{"compound": "tetragonal Cu1 Ge2 Ir1 Sr1", "space_group": "I-4m2", "method": "WC", "mean atomic volume [Å³/atom]": 18.7}
{"compound": "tetragonal Br4 Cs4 Fr1 H1", "space_group": "I4/m", "method": "HSE06", "remark": "doubtful: it includes the strain energy of another functional's geometry", "energy relative to the composition-weighted average of Fr5HBr4 and Cs5HBr4 in their I4/m forms [meV/atom]": 0.591}
{"compound": "monoclinic Ba1 Ca1 O3 Pt1", "space_group": "C2/m", "method": "DD-PBE0+SOC", "calculated energy gap [eV]": 2.10}
{"compound": "tetragonal Al1 Ga1 Ge1 La1 Mn2", "space_group": "P4mm", "method": "PBEsol", "ρ [g/cm³]": 6.474, "average distance from each atom to its closest neighbor [Å]": 2.461, "a-axis lattice constant [Å]": 4.232, "c [Å]": 5.988, "average Ge-site bond length (4 nearest neighbors) [Å]": 2.247}
{"compound": "monoclinic Hf1 Se2 Te2 Zr1", "space_group": "C2/m", "system": "(100) plane strained biaxially by -0.8%", "method": "rVV10", "wavenumber of the lowest-lying optical phonon at the Brillouin zone centre (negative if imaginary) [cm⁻¹]": 56.97}
{"compound": "corundum-type V2O3", "space_group": "R-3c", "system": "+0.8% uniaxial strain along [0001]", "method": "SevenNet-0 (machine-learned potential)", "remark": "without LO-TO splitting", "highest Γ-point phonon frequency [cm⁻¹]": 605}
{"compound": "cubic Ge1 N8 Si5", "space_group": "F-43m", "system": "+1.6% axial strain along [111] at fixed cross-section", "method": "RS-DDH", "calculated energy gap [eV]": 5.00}
{"compound": "monoclinic Cu2 Ga1 Sr1", "space_group": "C2/m", "method": "r²SCAN", "remark": "doubtful", "electronic density of states near the Fermi level (within about 0.4 eV) [states/eV per atom]": 0.499}
{"compound": "triclinic Ag1 Ga1 Ge1 S3 Se1", "space_group": "P1", "method": "PET-OMat-S+D3(BJ) (machine-learned potential)", "bulk elastic modulus [GPa]": 38}
{"compound": "hexagonal Pd1 Si1 Ta1", "space_group": "P-62m", "method": "HSE06", "remark": "doubtful: it includes the strain energy of another functional's geometry", "ΔE_f [eV per atom]": -0.66}
{"compound": "tetragonal Hf1 Mo1 Rh1 Zr1", "space_group": "P4mm", "method": "r²SCAN", "a-axis lattice constant [Å]": 3.290, "c [Å]": 6.595, "ρ [g/cm³]": 10.90, "average distance from each atom to its closest neighbor [Å]": 2.844, "minimum first-shell distance around Zr [Å]": 2.850, "longest center-to-vertex distance in the Zr coordination polyhedron [Å]": 2.869}
{"compound": "orthorhombic Nb1 W3", "space_group": "Cmcm", "method": "HSE06", "calculated energy gap [eV]": 0.00}
{"compound": "tetragonal Hf1 O8 Sn3", "space_group": "P-4m2", "system": "under uniaxial strain of -0.5% in the [001] direction", "method": "optB88-vdW", "mean atomic volume [Å³/atom]": 14.2}
{"compound": "Mg3TaN3", "space_group": "Cmcm", "method": "r²SCAN", "remark": "without LO-TO splitting", "highest Γ-point phonon frequency [cm⁻¹]": 860}
{"compound": "hexagonal Ni5 Ta1", "space_group": "P-62m", "system": "under uniaxial strain of -1.5% in the [0001] direction", "method": "r²SCAN", "mean ε_trans [%]": 0.458}
{"compound": "monoclinic In1 La1 Se2", "space_group": "P2_1/m", "method": "PBEsol", "ΔE_f [eV per atom]": -1.37}